Calculated properties

Within the RPA on formation and cohesion (on r²SCAN's orbitals), tetragonal Sr₄HfTiO₈ (P4/mbm, no. 127) is found to have a cohesive energy E_coh from ACFDT-RPA of 6.01 eV per atom.
Within the RPA on formation and cohesion (on r²SCAN's orbitals), orthorhombic As₂S₅ (arsenic pentasulfide) (Fdd2, no. 43) is found to have a cohesive energy E_coh from ACFDT-RPA of 2.84 eV per atom and a formation energy in the random phase approximation of -0.08 eV per atom. In experiments on As2S5 (phase not stated), the formation enthalpy is -0.216 eV/atom (298 K).
Sc2Ir5AlB2 (Cmmm) was studied in the RPA on formation and cohesion (on r²SCAN's orbitals), where its cohesive energy E_coh from ACFDT-RPA equals 6.57 eV per atom and its formation energy in the random phase approximation equals -0.71 eV per atom.
Within the RPA on formation and cohesion (on r²SCAN's orbitals), rhombohedral SiB₂CS₂ (R3̄m, no. 166) is found to have a cohesive energy E_coh from ACFDT-RPA of 5.15 eV per atom and a formation energy in the random phase approximation of -0.44 eV per atom.
Pd6Te (R-3m) was studied in the RPA on formation and cohesion (on r²SCAN's orbitals), where its cohesive energy E_coh from ACFDT-RPA equals 3.54 eV per atom and its formation energy in the random phase approximation equals -0.16 eV per atom.
hexagonal Zr₃Nb₂Ge₃ (P6₃/mcm, no. 193) was studied in the RPA on formation and cohesion (on r²SCAN's orbitals), where its cohesive energy E_coh from ACFDT-RPA equals 6.22 eV per atom.
YCu4In (P63mc) was studied in the RPA on formation and cohesion (on r²SCAN's orbitals), where its cohesive energy E_coh from ACFDT-RPA equals 3.60 eV per atom.
Within the RPA on formation and cohesion (on r²SCAN's orbitals), orthorhombic Sr₂MgP₂ (Cmc2₁, no. 36) is found to have a cohesive energy E_coh from ACFDT-RPA of 3.45 eV per atom and a formation energy in the random phase approximation of -1.22 eV per atom.